According to ωB97X-D3(BJ), the first-order saddle point on the gas-phase protolysis pathway from TaF5 + CH3CH2OH to Ta(CH3CH2O)F4 + HF (along the singlet reaction coordinate) has a Ta-F distance (breaking bond) of 2.24 Å, a Mayer bond index of the breaking Ta···F bond of 0.38, a H-O distance (breaking bond) of 1.38 Å, a Mayer bond index of the breaking H···O bond of 0.28, an interatomic distance R(Ta-O) of the incipient bond of 2.00 Å and a Mayer bond order (MBO) of the Ta–O bond being formed of 0.82.